DFT results

orthorhombic CaPbO3
functional: HSE06 with spin–orbit coupling
intrinsic thermopower at 900 K with a scattering rate proportional to the density of states: -949 μV K⁻¹